Calculated properties

intermetallic Mg15Sc (space group P-6m2, #187), neutral Mg vacancy (site 5 of 5), 48-site supercell
functional: LDA
mean density of states in a window of roughly ±0.4 eV centred on EF: 0.451 states/eV per atom